formula	space group	case	theory	incompressibility [GPa]
monoclinic Ga2AlAs3	Cm, monoclinic	-	MACE-MPA-0 (machine-learned potential)	72
MgCdHgSe3	C2221	on the lattice of MgCdHgS3	r2SCAN meta-GGA	58
monoclinic FrAg2CuTe2	C2/m, monoclinic	-	DFT (PBEsol)	13
TaMo2	Fd-3m	-	r2SCAN meta-GGA	247